First-principles data

AlN(0001) with 75% OH and 25% H₂O on the top-layer Al sites, surface O atom (bonded to H and Al, and to Hf of the adsorbate; donating an H bond to O; 0.1 Å above the adsorbate-free surface's top heavy atom) beside intact adsorbed Hf(NMe2)4, coverage 1.00 per nm²; PBEsol ΔSCF on r2SCAN+rVV10 geometries (remark: its lab check passed, but had no case like this; the slab has an unscreened polarization field; the surface is metastable, as it has a lower form; the slab's own field lowers the top's lines by roughly 0.55 eV against the substrate's; at best metastable, as a reacted form is lower); O 1s binding energy (referenced to the vacuum level of the adsorbate-free surface, calibrated to one measured line) 536.06 eV